According to DD-PBE0 on HSE06 geometries, Ti<sub>Hf</sub> in m-HfO<sub>2</sub> (Q = -2, S = 1, ~C1) has a total spin population on the Hf atoms of 0.12 electrons, a total spin population on the O atoms of 0.28 electrons and a total spin population on the Ti atoms of 1.60 electrons.

According to DD-PBE0 on HSE06 geometries, V<sub>Hf</sub> in zircon-type HfSiO<sub>4</sub> (defect charge -1, electron spin 1/2, point symmetry ~C1) (remark: this charge is never the stable one) has a total spin population on the Hf atoms of -0.01 electrons, a total spin population on the O atoms of 1.01 electrons and a total spin population on the Si atoms of -0.01 electrons.

At the r2SCAN on HSE06 geometries level, the V<sub>O</sub>–V<sub>O</sub> complex in HfZrO<sub>4</sub> (Pc) (polar orthorhombic phase, Hf and Zr in alternate (001) planes, charge +1, spin 1/2, on the O site with 1 Hf and 2 Zr at a mean 2.11 Å and the O site with 2 Hf and 2 Zr at a mean 2.19 Å, about C1 symmetry) shows a total spin population on the Hf atoms of 0.22 electrons, a total spin population on the O atoms of 0.35 electrons and a total spin population on the Zr atoms of 0.43 electrons.